First-principles data

Within LDA, a bilayer of SnSSe (S-Sn-Se from the bottom) midway between AbC AbC and AbC BcA stacking (stacking order: bottom → top, anions: uppercase) (remark: not checked against measurements) is found to have a relative stacking energy (AbC AbC taken as zero) of 37.13 meV per unit cell, a van der Waals gap (distance between facing atomic planes) of 2.982 Å and a dipole potential step (upper vacuum relative to lower vacuum) of 499.2 mV.